DFT results

We ran PBE+D3(BJ) on Mg3ZnO4 in Cmmm and found that its frequency of the lowest Γ-point optical mode (negative values denote imaginary frequencies) is 152.7 cm^-1.